Calculated properties

At the r²SCAN+rVV10 level, Ni substituting for Cu in CaCuO2 (P4/mmm) (1 in 8) (remark: doubtful) shows a spin polarization near the Fermi level of -19.65 %.

According to HSE12s, CoCu8(001) surface (I4/mmm) (thickness t = 3.6 Å) has a spin polarization near the Fermi level of -1.17 % and a maximum local spin moment of 2.040 μB.